PET-MAD-S 1.6 (machine-learned potential) run on Ga5N4P [R3m] finished: formation energy = -0.48 eV/atom